| Crystal | Space group | System | Method | Result |
|---|---|---|---|---|
| Ba$_{3}$Pb$_{6}$Se$_{7}$Te$_{2}$ | P$\bar{3}$1m | - | DD-r2SCANH with spin-orbit coupling | computed energy gap 1.19 eV |
| CSi | P6$_{3}$ | element: C | r2SCAN, initial state alone | site-averaged C 1s BE (initial-state approximation) 281.80 eV; range of initial-state C 1s binding energies across sites 0.27 eV |
| HfO$_{4}$Pb$_{2}$ | P4$_{2}$/mbc | - | a calculation of effective masses (r2SCAN on HSE06's structure, without spin-orbit coupling) | magnitude of the exchange splitting of the conduction band edge 0.00 eV; vertical energy gap from the conduction band edge to the next band up 0.77 eV; minimum splitting between the top two valence bands near the VBM 0.00 eV; effective hole mass m$_{h}$* along the direction of smallest mass 1.26 m0; m$_{h}$* along the heaviest direction 1.50 m0; energy separation between the VBM and the opposite-spin valence band edge 0.00 eV |
| Ac2Pd6Si | R-3m | - | r²SCAN | shear elastic modulus 23 GPa; elastic modulus (E) 65 GPa |
| Rb2GeBr4 | P21/m | - | r²SCAN | cell volume per atom 36.8 Å3/atom |
| Li2Al2TiSi3O12 | P1 | - | r²SCAN | density 3.17 g/cc; energy above the lowest-energy combination of other phases 37 meV per atom; crystal binding energy relative to isolated atoms 6.20 eV per atom |
| rock-salt BaO | Fm$\bar{3}$m | - | r²SCAN | depth of the hole polaron level 1.07 eV; self-trapping energy of the hole polaron 0.15 eV; depth of the small hole polaron state localised on oxygen 1.07 eV |
| CuLuSe$_{2}$(001) surface | C2/m | - | r²SCAN | surface formation energy 0.34 J/m² |